[r²SCAN+rVV10] lithium cadmium vanadium fluoride (LiCdVF6) [P-31c, #163]: volume = 11.9 Å^3/atom